* Nb3S3Te2Se, sheet: PET-OMat-S (machine-learned potential) formation energy -0.81 eV per atom